compound, space group, method, mass per unit volume [g/cm^3], energy relative to the most stable decomposition products [meV atom⁻¹], cohesive energy [eV/atom], density of states at the Fermi level [per eV per atom]
Pd16AlBi7, P4/mmm, r2SCAN, 12.17, 65, 3.82, 0.40